First-principles data

AgCaSb (space group #62), +1% equibiaxial strain in (001) by PBEsol => strain energy Es 1.159 meV/atom, average in-plane stress (tensile positive) 0.860 GPa
MoSr₃O₆ (space group #12), uniaxial strain ε = -2.25% along [010] by PBEsol => strain energy Es 2.939 meV/atom, applied uniaxial stress (σ > 0 for tension) -2.755 GPa
Cs2MoBr5I (space group I4mm), -2.25% biaxial strain in the (001) plane, other dimensions held by MACE-MPA-0 (machine-learned potential) => strain energy Es 2.684 meV/atom, average in-plane stress (tensile positive) -0.539 GPa
Ga₅In₂PSb₆ (space group #160), uniaxial strain ε = +1.2% along [0001] by PBEsol => strain energy Es 1.098 meV/atom, applied uniaxial stress (σ > 0 for tension) 1.056 GPa
ordered Ge₀.₁₂₅Si₀.₈₇₅ (space group #8), ε_biax = +1.6% in the (010) plane, all other strains zero by Tersoff (force field) => strain energy Es 7.156 meV/atom, average in-plane stress (tensile positive) 3.417 GPa
CoGe₂ (cobalt digermanide) (space group #64), uniaxial strain ε = -2% along [100] by CHGNet 0.3.0 (machine-learned potential) => strain energy Es 1.686 meV/atom, applied uniaxial stress (σ > 0 for tension) -1.575 GPa
Ba3Ta2CrO9 (space group P-3m1), -1% uniaxial strain along [0001] by MACE-MPA-0 (machine-learned potential) => strain energy Es 0.796 meV/atom, applied uniaxial stress (σ > 0 for tension) -1.850 GPa
ZrS₂I₂ (space group #2), +0.5% equibiaxial strain in (001) by r2SCAN+D3(BJ) => strain energy Es 0.265 meV/atom, average in-plane stress (tensile positive) 0.321 GPa
Zr₂Al₂TeSe (space group #99), ε_biax = +2% in the (110) plane, all other strains zero by PET-OMat-S (machine-learned potential) => strain energy Es 8.370 meV/atom, average in-plane stress (tensile positive) 2.900 GPa
Ni₂IrV₂Si₄ (space group #156), uniaxial strain ε = -2% along [0001] by SevenNet-l3i5 (machine-learned potential) => strain energy Es 1.518 meV/atom, applied uniaxial stress (σ > 0 for tension) -1.749 GPa
RbCs₃OI₂ (space group #71), -1% equibiaxial strain in (001) by LDA => strain energy Es 1.044 meV/atom, average in-plane stress (tensile positive) -0.388 GPa
Pt2Al3 (space group P-3m1), +1.2% uniaxial strain along [0001] by MEAM (force field) => strain energy Es 1.710 meV/atom, applied uniaxial stress (σ > 0 for tension) 2.750 GPa